Calculated properties

clean Ru(0001) surface, diethyl disulfide adsorbed, A = 1.01 nm² per cell; transition-state theory on optB88-vdW//r²SCAN+rVV10 (remark: not checked against measurements); Arrhenius desorption activation energy of the intact molecule at 250 °C: 0.74 eV; 150 °C rate constant for desorption as the intact molecule, as log10(k/s⁻¹): 7.9; 250 °C rate constant for desorption as the intact molecule, as log10(k/s⁻¹): 9.6; 350 °C rate constant for desorption as the intact molecule, as log10(k/s⁻¹): 10.7; 450 °C rate constant for desorption as the intact molecule, as log10(k/s⁻¹): 11.5